Simulation summary

compound, case, method, remark, Bader partial charge on the recoil silicon atom before it is kicked [e], average net atomic charge (Bader) per Si atom bonded to it before the recoil is applied [e]
F-terminated Si(100)-(2×1) (one F per dimer atom), "recoil ejection of SiF from the surface, kick 25° from the outward normal at a random open azimuth to the group SiF as a whole, which has 3 Si-Si bonds to the surface and whose Si lies 1.51 Å below the highest atom, 1.18 nm² cell at 0 K", r2SCAN, Bader's method divides the host's own bonds unreliably, 0.82, 0.26